1. (101) Al$_{3}$CoRh$_{2}$ surface [P4/mmm], 11.1 Å thick: PBEsol density of states N(E) averaged over approximately E$_{F}$ ± 0.2 eV 0.359 states/eV per atom, largest local magnetic moment (spin contribution) 0.000 μ_B
2. GaRh$_{2}$Ta [P4/mmm]: OFR2 density of states N(E) averaged over approximately E$_{F}$ ± 0.2 eV 0.470 states/eV per atom, average Fermi velocity 6.108 10⁵ m/s
3. (10-11) Ge$_{4}$PdPt$_{2}$ surface [R-3m], 10.2 Å thick: PBEsol workfunction 4.69 eV
4. Co$_{3}$Cu [P-6m2]: PET-OMat-S (machine-learned potential) bulk modulus 167 GPa
5. (101) Co$_{3}$Fe$_{2}$Mn surface [P4/mmm], 10.7 Å thick: HSE06 workfunction 3.85 eV
6. Co$_{3}$La$_{2}$NiSi$_{4}$ [P-4m2], neutral nickel-on-cobalt antisite defect (site 1 of 3), 30-atom simulation cell, with respect to the elemental phases: r²SCAN ΔE$_{f}$ -0.39 eV
7. Ac$_{2}$CsF$_{7}$ [Cmmm]: PBEsol volume 22.9 Å³/atom
8. Hf12IrPt3 [Fm-3]: r²SCAN density 15.72 g/cm3, average nearest-neighbor distance 2.757 Å, lattice parameter along the a axis 10.72 Å, mean interatomic distance between platinum and its 12 nearest neighbouring atoms 3.003 Å, mean interatomic distance between iridium and its 12 nearest neighbouring atoms 2.979 Å
9. (001) MnSi$_{2}$ surface [I4/mmm], 7.3 Å thick: HISS (remark: doubtful: it includes the strain energy of another functional's geometry) E$_{surf}$ 1.40 J/m^2
10. (10-10) Bi$_{2}$Ca$_{6}$Pd surface [P-62m], 21.7 Å thick: HSE06 workfunction 2.87 eV
11. AgCaGaMgSe$_{4}$ [I-4]: PET-OMat-S (machine-learned potential) formation enthalpy -0.97 eV atom⁻¹
12. HgTe$_{4}$Zn$_{3}$ [Pmn2$_{1}$], gallium-for-mercury substitution, on 1 of 4 sublattice sites: r²SCAN lattice parameter along the a axis 8.774 Å, unit-cell parameter b 7.602 Å, c 7.222 Å, ΔV$_{atom}$/V$_{atom}$ -0.055 %